Computed values

[r2SCAN+rVV10] α-cristobalite SiO2(101) with 4.9 NH2 per 100 Å², etch step (*O)3Si(NH2) + HF(g) + HF(g) → (*O)3SiF + HF(g) + NH3(g) (HF replacing NH2, with a second HF as the proton's relay), 1.63 nm² surface cell (remark: the surface is metastable, as it has a lower form): slab HOMO energy vs. vacuum before the reaction step = -5.93 eV, vacuum-referenced lowest unoccupied eigenvalue of the slab prior to the step = -0.50 eV, slab HOMO energy vs. vacuum after reaction, with any gas-phase product removed = -5.98 eV, lowest unoccupied energy level of the slab relative to vacuum after the reaction step and removal of any gaseous product = -0.72 eV
[r2SCAN+rVV10] Si(100)-2×1 fully terminated by H–Si–Si–H dimers, reaction Si-H* + Ge(NMe2)4 → Si-Ge(NMe2)3* + HNMe2 (ligand exchange on a hydrogen-ended surface), 1.18 nm² supercell (remark: its k-points omit Γ, so the gap may be too wide): slab HOMO energy vs. vacuum before reaction = -5.26 eV, lowest unoccupied eigenvalue of the slab prior to the step (E_vac = 0) = -3.56 eV, energy of the slab's highest occupied state with respect to vacuum after reaction and desorption of any gaseous byproduct = -4.75 eV, energy of the slab's lowest unoccupied state relative to the vacuum level after reaction and removal of any gas-phase product = -3.27 eV